Simulation summary

When a regular Hf-O bond near the interface of amorphous HfO2 on monolayer MoS2 (2.1 Å into the amorphous HfO2 from interface 1, total charge 0, reaction: Hf-O + H2 → Hf-H + H-O) is calculated with r2SCAN+rVV10 + harmonic transition-state theory (remark: one path at one site in one model; only H's modes are counted; no tunnelling; not checked against measurements), the forward-rate isotope ratio, H over D, at T = 125 °C is 2.5, the forward-rate isotope ratio, H over D, at T = 400 °C is 2.1, the KIE (kH/kD) of the reverse reaction at 125 °C is 2.6 and the KIE (kH/kD) of the reverse reaction at 400 °C is 1.9. When an As dangling bond (backed by two Ga and one As) near the interface of Al2O3 on As-terminated GaAs(001) (1.2 Å into the GaAs from interface 1, the upper As-terminated (001) face of GaAs against Al2O3, total charge +1, reaction: As-H + H in a bond of the channel → bare As + H2) is calculated with r2SCAN + harmonic transition-state theory (remark: one path at one site in one model; a route with other bond changes is lower; the bonds that change differ from those named; only H's modes are counted; no tunnelling; not checked against measurements), the forward-rate isotope ratio, H over D, at T = 125 °C is 2.4, the forward-rate isotope ratio, H over D, at T = 400 °C is 1.8, the KIE (kH/kD) of the reverse reaction at 125 °C is 3.4 and the KIE (kH/kD) of the reverse reaction at 400 °C is 2.3. We ran r2SCAN + harmonic transition-state theory on normal O site near the interface of an amorphous HfO2 film on amorphous InGaZn4O7 (2.0 Å into the amorphous InGaZn4O7 from interface 2, total charge +1, reaction: O-H → H on another O, sought towards the channel's middle) (remark: one path at one site in one model; the reactants have a lower arrangement; only H's modes are counted; no tunnelling; not checked against measurements) and found that its forward-rate isotope ratio, H over D, at T = 125 °C is 3.6 and its forward-rate isotope ratio, H over D, at T = 400 °C is 2.3. When a near-interface N dangling bond back-bonded to three Ga atoms in Al2O3/GaN(0001) (1.1 Å into the GaN from interface 2, the N face, (000-1), of GaN against Al2O3, total charge +1, reaction: among the atoms of N-H + H on an anion, a step that breaks N-H, Al-O, Al-O, Al-O and O-H and forms N-H, Al-O, O-Al, Al-O and O-H) is calculated with r2SCAN + harmonic transition-state theory (remark: one path at one site in one model; a more direct path may be much lower; only H's modes are counted; no tunnelling; not checked against measurements), the forward-rate isotope ratio, H over D, at T = 125 °C is 4.3, the forward-rate isotope ratio, H over D, at T = 400 °C is 2.6, the KIE (kH/kD) of the reverse reaction at 125 °C is 3.9 and the KIE (kH/kD) of the reverse reaction at 400 °C is 2.3. When an O vacancy near the interface of amorphous Al2O3 on amorphous InGaZnO4 (0.7 Å into the amorphous InGaZnO4 from interface 2, total charge +1, reaction: H in the O vacancy → the vacancy + H on a nearby anion) is calculated with r2SCAN + harmonic transition-state theory (remark: one path at one site in one model; may include a change elsewhere in the stack; only H's modes are counted; no tunnelling; not checked against measurements), the forward-rate isotope ratio, H over D, at T = 125 °C is 1.9, the forward-rate isotope ratio, H over D, at T = 400 °C is 1.6, the KIE (kH/kD) of the reverse reaction at 125 °C is 4.7 and the KIE (kH/kD) of the reverse reaction at 400 °C is 2.6. When a near-interfacial V_O center in the Al2O3 (amorphous)/β-Ga2O3(-201) stack (0.7 Å into the amorphous Al2O3 from interface 2, total charge +1, reaction: H in the O vacancy → the vacancy + H on a nearby anion) is calculated with r2SCAN + harmonic transition-state theory (remark: one path at one site in one model; only H's modes are counted, with one too many at the saddle; no tunnelling; not checked against measurements), the forward-rate isotope ratio, H over D, at T = 125 °C is 0.9 and the forward-rate isotope ratio, H over D, at T = 400 °C is 1.0. We ran r2SCAN + harmonic transition-state theory on a regular Si-Si bond near the SiO2/strained-Si0.75Ge0.25(001) interface (lattice-matched in plane to Si) (1.6 Å into the Si0.75Ge0.25 from interface 1, total charge 0, reaction: among the atoms of Si-Si + H2O, a step that breaks Si-Si and O-H and forms Si-O, Si-H and Si-O) (remark: one path at one site in one model; a more direct path may be much lower; only H's modes are counted, with one too many at the saddle; no tunnelling; not checked against measurements) and found that its forward-rate isotope ratio, H over D, at T = 125 °C is 2.3, its forward-rate isotope ratio, H over D, at T = 400 °C is 1.6, its KIE (kH/kD) of the reverse reaction at 125 °C is 0.8 and its KIE (kH/kD) of the reverse reaction at 400 °C is 0.9. When an N dangling bond (backed by two Si) near the interface of Si3N4 on Si(001) (0.1 Å into the amorphous Si3N4 from interface 1, total charge 0, reaction: N• + H2 → N-H + H) is calculated with r2SCAN + harmonic transition-state theory (remark: one path at one site in one model; the released atom ends up bonded, not free; a carrier stays in the bands, so the reacting atoms have another charge; only H's modes are counted; no tunnelling; not checked against measurements), the forward-rate isotope ratio, H over D, at T = 125 °C is 3.0, the forward-rate isotope ratio, H over D, at T = 400 °C is 2.4, the KIE (kH/kD) of the reverse reaction at 125 °C is 5.9 and the KIE (kH/kD) of the reverse reaction at 400 °C is 3.0. We ran r2SCAN + harmonic transition-state theory on V_O near the a-HfO2/a-In3GaZn2O8 interface (2.9 Å into the amorphous In3GaZn2O8 from interface 1, total charge +2, reaction: H in the O vacancy + H on a nearby anion → the vacancy + H2) (remark: one path at one site in one model; an end point may not be fully relaxed; more than one step, with one saddle converged; only H's modes are counted; no tunnelling; not checked against measurements) and found that its forward-rate isotope ratio, H over D, at T = 125 °C is 2.9, its forward-rate isotope ratio, H over D, at T = 400 °C is 1.9, its KIE (kH/kD) of the reverse reaction at 125 °C is 3.1 and its KIE (kH/kD) of the reverse reaction at 400 °C is 2.4. When Si dangling bond (two Si and one O back bonds) near the interface of HfO2 on Si(001) with a SiO2 interlayer (0.6 Å into the Si from interface 1, the upper (001) face of Si against SiO2, total charge 0, reaction: Si-H + H′2 → Si-H′ + HH′) is calculated with r2SCAN + harmonic transition-state theory (remark: one path at one site in one model; more than one step, with one saddle converged; only H's modes are counted; no tunnelling; the same calculation in HSE06 missed its lab check), the forward-rate isotope ratio, H over D, at T = 125 °C is 2.4, the forward-rate isotope ratio, H over D, at T = 400 °C is 2.1, the KIE (kH/kD) of the reverse reaction at 125 °C is 2.0 and the KIE (kH/kD) of the reverse reaction at 400 °C is 2.0. When an O dangling bond (backed by one Si) near the interface of SiO2 on the polar faces of 4H-SiC (3.3 Å into the amorphous SiO2 from interface 1, the Si face, (0001), of 4H-SiC against SiO2, total charge 0, reaction: O-H + H′2 → O-H′ + HH′) is calculated with r2SCAN + harmonic transition-state theory (remark: one path at one site in one model; only H's modes are counted; no tunnelling; the same calculation in HSE06 missed its lab check), the forward-rate isotope ratio, H over D, at T = 125 °C is 1.4, the forward-rate isotope ratio, H over D, at T = 400 °C is 1.7, the KIE (kH/kD) of the reverse reaction at 125 °C is 1.4 and the KIE (kH/kD) of the reverse reaction at 400 °C is 1.7. When an O vacancy near the HfO2/SiO2/Si0.75Ge0.25(001) interface (Si0.75Ge0.25 strained to Si) (0.3 Å into the Si0.75Ge0.25 from interface 1, the upper (001) face of Si0.75Ge0.25 against SiO2, total charge 0, reaction: Si-Si + HF → Si-F + H-Si) is calculated with r2SCAN + harmonic transition-state theory (remark: one path at one site in one model; only H's modes are counted; no tunnelling; not checked against measurements), the forward-rate isotope ratio, H over D, at T = 125 °C is 3.8, the forward-rate isotope ratio, H over D, at T = 400 °C is 2.3, the KIE (kH/kD) of the reverse reaction at 125 °C is 2.0 and the KIE (kH/kD) of the reverse reaction at 400 °C is 1.6. When oxygen vacancy near the Si4O5N2/Si(001) interface (4.7 Å into the amorphous Si4O5N2 from interface 1, total charge +1, reaction: among the atoms of Si-H-Si, a step that breaks Si-H and forms N-H) is calculated with r2SCAN + harmonic transition-state theory (remark: one path at one site in one model; a more direct path may be much lower; only H's modes are counted; no tunnelling; not checked against measurements), the forward-rate isotope ratio, H over D, at T = 125 °C is 2.2 and the forward-rate isotope ratio, H over D, at T = 400 °C is 1.8. We ran r2SCAN + harmonic transition-state theory on a regular As-As bond near the Al2O3/As-terminated In0.5Ga0.5As(001) interface (1.2 Å into the In0.5Ga0.5As from interface 2, the lower As-terminated (001) face of In0.5Ga0.5As against Al2O3, total charge 0, reaction: As-As + H2 → As-H + H-As) (remark: one path at one site in one model; a higher saddle may be missing; more than one step, with one saddle converged; only H's modes are counted; no tunnelling; not checked against measurements) and found that its forward-rate isotope ratio, H over D, at T = 125 °C is 1.9, its forward-rate isotope ratio, H over D, at T = 400 °C is 1.9, its KIE (kH/kD) of the reverse reaction at 125 °C is 1.7 and its KIE (kH/kD) of the reverse reaction at 400 °C is 1.6. We ran r2SCAN + harmonic transition-state theory on an O vacancy near the interface of nitrided SiO2 on Si(001) (5.0 Å into the amorphous SiO2 from interface 1, total charge 0, reaction: Si-Si + H2 → Si-H + H-Si) (remark: one path at one site in one model; only H's modes are counted; no tunnelling; not checked against measurements) and found that its forward-rate isotope ratio, H over D, at T = 125 °C is 1.6, its forward-rate isotope ratio, H over D, at T = 400 °C is 1.8, its KIE (kH/kD) of the reverse reaction at 125 °C is 2.9 and its KIE (kH/kD) of the reverse reaction at 400 °C is 2.0. When V_O near the a-SiO2/a-InGaZnO4 interface (5.9 Å into the amorphous SiO2 from interface 2, total charge 0, reaction: Si-Si + H2O → Si-OH + H-Si) is calculated with r2SCAN + harmonic transition-state theory (remark: one path at one site in one model; only H's modes are counted; no tunnelling; not checked against measurements), the forward-rate isotope ratio, H over D, at T = 125 °C is 4.2, the forward-rate isotope ratio, H over D, at T = 400 °C is 2.5, the KIE (kH/kD) of the reverse reaction at 125 °C is 2.3 and the KIE (kH/kD) of the reverse reaction at 400 °C is 1.8.